{"compound": "reaction Si3H8* + Br* → SiH3SiH2SiH2* + HBr* on Si-terminated ZrSi2(021) (axes c < a < b)", "method": "optB88-vdW//rev-vdW-DF2", "remark": "the same calculation in rev-vdW-DF2 missed its lab check; a pose with a barely broken bond is lower", "activation barrier from the separately adsorbed reactants [eV]": 1.83}
{"compound": "fluorite-type PtGa2", "space_group": "Fm-3m", "method": "r²SCAN + spin-orbit coupling + Boltzmann transport", "remark": "the same calculation in r2SCAN missed its lab check; the phonons aren't converged", "phonon-limited resistivity at 295 K [μΩ cm]": 11.6, "phonon-limited resistivity at 373 K [μΩ cm]": 14.8, "phonon-limited resistivity at 673 K [μΩ cm]": 26.9}
{"compound": "amorphous SiO2 surface bearing 4.1 OH groups per nm²", "system": "reaction [C2H2N3]* + MoO2Cl2 → Cl* + [C2H2N3]MoO2Cl at a full inhibitor layer of 1,2,4-triazole (bound by triazole + OH* → C2H2N3* + H2O; 3.4 per nm²), less one molecule per cell,, 1.45 nm² cell", "method": "rev-vdW-DF2//r²SCAN+rVV10", "remark": "not checked against measurements; one patch of a glass that a learned potential made; the slab has a lower form", "transition-state energy (relative to the separated reactants) [eV]": 0.11, "activation barrier (from the adsorbed state) [eV]": 1.03, "reaction energy (from the separated reactants to the separated products) [eV]": 0.42}
{"compound": "Mo(110) (clean surface)", "system": "Cl atom (bonded to 3 Mo of the surface; one of 3 alike) of reacted MoOCl4 (split into ClMoO (on Mo) and 3 × Cl (on Mo)), coverage 0.89 per nm²", "method": "RPBE ΔSCF on r²SCAN+rVV10 geometries", "remark": "its lab check passed, but had no case like this; other products may be lower", "core-level Cl 2p3/2 binding energy (from the Fermi level, calibrated to one measured line) [eV]": 199.35}
{"compound": "InGaZnO4 (R3m) with W on 25% of the Zn sites (3.1×10²¹ cm⁻³)", "system": "crystal with Ga and Zn in separate layers, periodic array of neutral dopants, at the undoped r2SCAN lattice, site symmetry m, no spin-orbit coupling", "method": "DFT (r2SCAN)", "remark": "not checked against measurements", "calculated band gap of the undoped host [eV]": 1.748}
{"compound": "As-doped Si (Fd-3m, 7.7×10²⁰ cm⁻³, 1.56 at.% substitutional As)", "system": "periodic array of neutral dopants, at the undoped r2SCAN lattice, no spin-orbit coupling", "method": "LAK on r²SCAN geometries", "remark": "not checked against measurements", "dopant scattering potential for electrons (rms matrix element times cell volume, between states 0.58 Å⁻¹ apart and 0.04 eV from the band edge) [eV Å³]": 25}
{"compound": "ZnO (zinc(II) oxide)", "system": "defect pair of fluorine substituting for oxygen and copper substituting for zinc, charge +1, Cs symmetry", "method": "DFT (r2SCAN)", "mean distance from F to 3 Zn neighbours (for the defect's F) [Å]": 2.093, "net spin moment [μB]": 1}
{"compound": "theta-Al2O3 (100) slab model (space group C2/m, 6 cation layers, no substrate)", "system": "indexed on a 11.8 × 2.9 × 5.6 Å cell, 2×1 cell, with 3 H2O taken up on each face per 33 Å² cell", "method": "r²SCAN+rVV10", "remark": "this method missed its lab check", "surface energy (mean of both faces, relative to the crystal and free H2O at 0 K) [J/m²]": -0.30, "energy change from the bare film (per H2O taken up, negative if favorable) [eV]": -0.882}
{"compound": "Si (elemental silicon)", "system": "defect pair of a carbon interstitial and gallium at a substitutional site, charge 0, spin 1/2, about C2v symmetry, nucleus: Ga with 1 C at 1.92 Å and 2 Si at 2.32 Å, part of the defect, 1.92 Å from the atom with the most spin", "method": "PBEsol on HSE06 geometries", "net spin on the atom (in its Voronoi cell) [electrons]": 0.004}
{"compound": "wurtzite AlN", "space_group": "P63mc", "system": "Si on N's site, charge +2, spin 3/2, about C3v symmetry, nucleus: Al with 3 N at 1.84 Å and 1 Si at 2.39 Å, 2.39 Å from the atom with the most spin, mean of 3 alike", "method": "PBEsol on HSE06 geometries", "remark": "the isotropic part lacks core polarization", "isotropic ²⁷Al hyperfine coupling a [MHz]": 17.5, "axial ²⁷Al hyperfine coupling b (A∥ = a + 2b) [MHz]": 6.33}
{"compound": "an isolated pair of neutral Be and Cl atoms", "system": "lowest electronic state found, relative to the separate atoms", "method": "scalar-relativistic r²SCAN", "remark": "not checked against measurements", "interaction energy (1.3 Å apart) [eV]": 1.140, "interaction energy (1.4 Å apart) [eV]": -1.513, "interaction energy (1.5 Å apart) [eV]": -3.095}
{"compound": "gas-phase dissociative electron attachment e⁻ + GeH2(SMe2) → GeH(SMe2)⁻ (as loosely held pieces) + H", "method": "PBE0-D3(BJ)//ωB97X-D3(BJ)", "remark": "not checked against measurements", "thermochemical threshold energy at 0 K [eV]": 2.39}
{"compound": "O interstitial near the amorphous HfO2/amorphous In3GaZn2O8 interface", "system": "1.8 Å into the amorphous In3GaZn2O8 from interface 1, bonded to 1 Hf + 1 O at charge +2, bonded to 1 Hf + 2 Zn at charge -2", "method": "hybrid DFT (HSE06)", "remark": "one site in one model; a metastable level; the glass itself may hold the carrier; its depth differs with its charge; this method missed its lab check; includes rebonding", "vertical level above valence band of amorphous In3GaZn2O8 (charge +2 to +1) [eV]": 2.32, "relaxation energy after the vertical transition (charge +2 to +1) [eV]": 1.77, "mass-weighted displacement ΔQ between the charge states (+2/+1) [amu^½ Å]": 7.7}
{"compound": "non-crystalline In2O3", "system": "O atom (bonded to 4 In; 3.62 Å from the defect) at an O vacancy holding two H (charge +2; as one H on metal and a hydroxyl; the missing O was bonded to 4 In; nearest metals In at 1.9 Å, In at 2.2 Å, In at 2.3 Å, In at 2.5 Å and In at 3.7 Å)", "method": "DFT (r2SCAN)", "remark": "not checked against measurements; a learned potential made the glass; without the cell's charged background, about 0.2 eV higher per unit of positive charge; with the core hole its sign may differ", "initial-state O 1s binding-energy shift (relative to its element's mean in the defect-free film) [eV]": -0.18, "initial-state O 1s binding-energy shift (relative to the same atom without the defect) [eV]": 0.06}
{"compound": "bare monoclinic HfO2(-111)", "system": "F atom (bonded to 3 Hf of the surface) of reacted F2 (split into 2 × F (on Hf)), coverage 0.76 per nm²", "method": "HSE06 ΔSCF on r²SCAN+rVV10 geometries", "remark": "not checked against measurements; other products may be lower", "core-level F 1s binding-energy shift (relative to F bonded to F in gaseous F2) [eV]": -7.54}
{"compound": "gaseous WI⁻", "system": "anion of: tungsten monoiodide", "method": "ωB97M-V//ωB97X-D3(BJ)", "remark": "a ground state's spin is unsure", "ground-state spin multiplicity": 5}